Simulation summary

VW3 in No. 71 by PBEsol+DMFT -> long-time d-shell moment in the paramagnet (maximum over sites) 0.107 Bohr magnetons, largest instantaneous d-electron local moment 1.784 Bohr magnetons, mass enhancement m*/m 1.072
Pd2Fe7 in No. 162, on the lattice of Co2Fe7 by PBEsol+DMFT -> long-time d-shell moment in the paramagnet (maximum over sites) 0.909 Bohr magnetons, largest instantaneous d-electron local moment 1.991 Bohr magnetons, mass enhancement m*/m 1.921
AlRhF6 in R-3, -1.5% uniaxial strain along [1-100] by PBEsol+DMFT -> long-time d-shell moment in the paramagnet (maximum over sites) 0.042 Bohr magnetons, largest instantaneous d-electron local moment 0.777 Bohr magnetons
TiS2 in No. 141 by PBEsol+DMFT -> long-time d-shell moment in the paramagnet (maximum over sites) 0.000 Bohr magnetons, largest instantaneous d-electron local moment 1.460 Bohr magnetons, mass enhancement m*/m 1.046
Ca2MgCo2 in No. 71 by PBEsol+DMFT -> long-time d-shell moment in the paramagnet (maximum over sites) 0.655 Bohr magnetons, largest instantaneous d-electron local moment 1.413 Bohr magnetons, mass enhancement m*/m 2.150
A15 Nb3In, at 3 GPa by PBEsol+DMFT -> long-time d-shell moment in the paramagnet (maximum over sites) 0.216 Bohr magnetons, largest instantaneous d-electron local moment 1.752 Bohr magnetons, mass enhancement m*/m 1.152
antiperovskite Mn4N, +0.5% uniaxial strain along [001] by PBEsol+DMFT -> long-time d-shell moment in the paramagnet (maximum over sites) 3.858 Bohr magnetons, largest instantaneous d-electron local moment 3.950 Bohr magnetons
WPt2Ni in No. 123 by PBEsol+DMFT -> long-time d-shell moment in the paramagnet (maximum over sites) 0.149 Bohr magnetons, largest instantaneous d-electron local moment 1.043 Bohr magnetons, mass enhancement m*/m 1.129
Zr3Ti3Ge2As in P-62m by PBEsol+DMFT -> long-time d-shell moment in the paramagnet (maximum over sites) 0.073 Bohr magnetons, largest instantaneous d-electron local moment 1.638 Bohr magnetons, mass enhancement m*/m 1.105
SrNi2Ge2 in No. 139 by PBEsol+DMFT -> long-time d-shell moment in the paramagnet (maximum over sites) 0.071 Bohr magnetons, largest instantaneous d-electron local moment 0.982 Bohr magnetons, mass enhancement m*/m 1.215
Cu2CrGaO4 in No. 12 by PBEsol+DMFT -> long-time d-shell moment in the paramagnet (maximum over sites) 2.911 Bohr magnetons, largest instantaneous d-electron local moment 3.057 Bohr magnetons
Co3NiAl4 in Im-3m by PBEsol+DMFT -> long-time d-shell moment in the paramagnet (maximum over sites) 0.248 Bohr magnetons, largest instantaneous d-electron local moment 1.330 Bohr magnetons, mass enhancement m*/m 1.490
SrSc2TiO6 in No. 164 by PBEsol+DMFT -> long-time d-shell moment in the paramagnet (maximum over sites) 0.000 Bohr magnetons, largest instantaneous d-electron local moment 1.143 Bohr magnetons
HfVSe2Te2 in No. 10, on the lattice of HfZrSe2Te2 by PBEsol+DMFT -> long-time d-shell moment in the paramagnet (maximum over sites) 1.543 Bohr magnetons, largest instantaneous d-electron local moment 2.258 Bohr magnetons, mass enhancement m*/m 2.781
ZrTiCu in No. 129 by PBEsol+DMFT -> long-time d-shell moment in the paramagnet (maximum over sites) 0.059 Bohr magnetons, largest instantaneous d-electron local moment 1.666 Bohr magnetons, mass enhancement m*/m 1.067
Zr6MnFe2Rh3 in No. 65 by PBEsol+DMFT -> long-time d-shell moment in the paramagnet (maximum over sites) 0.698 Bohr magnetons, largest instantaneous d-electron local moment 1.857 Bohr magnetons, mass enhancement m*/m 1.607
PdAgO2 in No. 10 by PBEsol+DMFT -> long-time d-shell moment in the paramagnet (maximum over sites) 0.000 Bohr magnetons, largest instantaneous d-electron local moment 1.127 Bohr magnetons
PtNiTe4 in P2/m by PBEsol+DMFT -> long-time d-shell moment in the paramagnet (maximum over sites) 0.039 Bohr magnetons, largest instantaneous d-electron local moment 0.757 Bohr magnetons, mass enhancement m*/m 1.024
CoNiSn4 in No. 166 by PBEsol+DMFT -> long-time d-shell moment in the paramagnet (maximum over sites) 0.100 Bohr magnetons, largest instantaneous d-electron local moment 1.345 Bohr magnetons, mass enhancement m*/m 1.202
Ti2SSeTe2 in No. 6 by PBEsol+DMFT -> long-time d-shell moment in the paramagnet (maximum over sites) 0.106 Bohr magnetons, largest instantaneous d-electron local moment 1.515 Bohr magnetons, mass enhancement m*/m 1.148
CuCrSe2 in No. 160 by PBEsol+DMFT -> long-time d-shell moment in the paramagnet (maximum over sites) 3.252 Bohr magnetons, largest instantaneous d-electron local moment 3.456 Bohr magnetons
ScZrV2As2 in No. 107 by PBEsol+DMFT -> long-time d-shell moment in the paramagnet (maximum over sites) 0.199 Bohr magnetons, largest instantaneous d-electron local moment 1.843 Bohr magnetons, mass enhancement m*/m 1.221
WRu5Al4 in P4/mmm by PBEsol+DMFT -> long-time d-shell moment in the paramagnet (maximum over sites) 0.135 Bohr magnetons, largest instantaneous d-electron local moment 1.484 Bohr magnetons, mass enhancement m*/m 1.146
GaVO4 in No. 13 by PBEsol+DMFT -> long-time d-shell moment in the paramagnet (maximum over sites) 0.038 Bohr magnetons, largest instantaneous d-electron local moment 1.443 Bohr magnetons
ilmenite-type MnNiO3, -3% biaxial strain in the (0001) plane, other dimensions held by PBEsol+DMFT -> long-time d-shell moment in the paramagnet (maximum over sites) 2.892 Bohr magnetons, largest instantaneous d-electron local moment 3.086 Bohr magnetons
HfCo3 in No. 221 by PBEsol+DMFT -> long-time d-shell moment in the paramagnet (maximum over sites) 0.417 Bohr magnetons, largest instantaneous d-electron local moment 1.478 Bohr magnetons, mass enhancement m*/m 1.778
FePt2Ni in P4/mmm by PBEsol+DMFT -> long-time d-shell moment in the paramagnet (maximum over sites) 2.817 Bohr magnetons, largest instantaneous d-electron local moment 2.980 Bohr magnetons
half-Heusler TiPtGe in No. 216, -3% biaxial strain in the (110) plane by PBEsol+DMFT -> long-time d-shell moment in the paramagnet (maximum over sites) 0.043 Bohr magnetons, largest instantaneous d-electron local moment 1.574 Bohr magnetons
BaRuFeS6 in No. 187 by PBEsol+DMFT -> long-time d-shell moment in the paramagnet (maximum over sites) 0.336 Bohr magnetons, largest instantaneous d-electron local moment 1.744 Bohr magnetons, mass enhancement m*/m 1.205
Sc6Co3IrSn2 in No. 107 by PBEsol+DMFT -> long-time d-shell moment in the paramagnet (maximum over sites) 0.318 Bohr magnetons, largest instantaneous d-electron local moment 1.456 Bohr magnetons, mass enhancement m*/m 1.304
HfFeIrAl in No. 216 by PBEsol+DMFT -> long-time d-shell moment in the paramagnet (maximum over sites) 0.106 Bohr magnetons, largest instantaneous d-electron local moment 1.620 Bohr magnetons
VO in No. 166 by PBEsol+DMFT -> long-time d-shell moment in the paramagnet (maximum over sites) 0.518 Bohr magnetons, largest instantaneous d-electron local moment 1.786 Bohr magnetons, mass enhancement m*/m 1.864